Computed values

- BST50 in Fm-3m, #225: MACE-MPA-0 (machine-learned potential) formation energy -3.25 eV per atom